| Compound | Case | Theory | Remark | Decadic logarithm of the uptake rate ratio r(Mo(110))/r(Si3N4) at 150 °C | Decadic logarithm of the uptake rate ratio r(Mo(110))/r(Si3N4) at 250 °C | Decadic logarithm of the uptake rate ratio r(Mo(110))/r(Si3N4) at 350 °C |
|---|---|---|---|---|---|---|
| clean Mo(110) vs. a-Si3N4, σ(NH2) = 4.3 nm⁻², σ(NH) = 4.3 nm⁻² | initial uptake of tetrakis(dimethylamido)molybdenum after the inhibitor (dimethylamino)trimethylsilane (100 Pa; a layer with a one-molecule gap in each cell wherever it stays), precursor at 10 Pa | transition-state theory on r²SCAN+rVV10 (no better than guessing on published processes) | this method missed its lab check on sticking probabilities; first steps on ideal surfaces, not a film's selectivity; one patch of a glass that a learned potential made; the reference surface relaxed to a lower form; the slab has a lower form; this approach missed its lab check on selectivity; uptake on Mo(110) may be too high | 5.5 | 5.7 | 5.9 |